Simulation summary

| Formula | System | Theory | Remark | Result |
|---|---|---|---|---|
| HfO₂/SiO₂ stack on a (001)-oriented silicon substrate, with SiO₂ next to the silicon | interface 3, the second interface of SiO2 with HfO2 | DFT-r2SCAN | one small model of the interface; the same calculation in HSE06 missed its lab check | valence band offset, E_V(a-SiO₂) − E_V(a-HfO₂) -0.55 eV; conduction band offset, E_C(a-HfO₂) − E_C(a-SiO₂) -1.37 eV |
| a stack of nitrided SiO2 on the polar faces of 4H-SiC | interface 1, the Si face, (0001), of 4H-SiC against nitrided SiO2 | TASK | one small model of the interface; the same calculation in HSE06 missed its lab check | valence band offset (VBM of 4H-SiC less that of amorphous SiO2) 2.40 eV; conduction band offset (CBM of amorphous SiO2 less that of 4H-SiC) 3.14 eV |
| stack of SiO2 on Si(111) (model 2) | interface index 2 | DFT-r2SCAN | one small model of the interface; the same calculation in HSE06 missed its lab check | valence-band offset between Si and amorphous SiO₂, positive when the Si VBM is higher 3.01 eV; conduction band step going from Si up to amorphous SiO₂ 2.60 eV |